Simulation summary

At the LDA on r2SCAN geometries level, slip by 1/2[1-11] on the (110) plane in cubic Al1 Ir1 (space group No. 221) (normal strain of +3% across the plane (positive = tensile), σ⊥ held at the resulting value and its work included) (remark: not checked against measurements) shows a fault energy after the whole slip (relaxed only along the normal) of 984 mJ/m².